According to r2SCAN+rVV10, a freestanding (011)-oriented ZrO2 thin film 8 cation layers thick, cut from the ferroelectric orthorhombic Pca2_1 phase (bulk P along [001], HCl surface density of 3 per 38 Å² on each of the two faces) (remark: not checked against measurements; it may have no barrier to the lower form; only metastable) has a polar displacement at the film centre normalised to bulk, projected on the bulk polarisation direction of 36 %, an abs. IP polar displacement, cations vs. anions, film center of 0.100 angstrom and a polar displacement Δz (cation minus anion) in the central layers of the slab, toward the positive surface of 0.048 angstrom.

At the rev-vdW-DF2 level, the reaction cyclo[CCCHCHCH]* → CCHCHCHC* on Al/Co-terminated CoAl(110) (remark: not checked against measurements) shows a reaction energy for separately adsorbed reactants and products of -1.17 eV.